## low-density a-InGaZnO₄ (ρ = 5.24 g/cm³), In atom (bonded to 4 O at 2.04 to 2.09 Å), defect-free, quenched sample 3
DFT-r2SCAN results
remark: such values missed their lab check, which had only other elements; a learned potential made the glass
¹¹⁵In NMR quadrupolar coupling parameter C_Q: 221 MHz
EFG tensor asymmetry: 0.40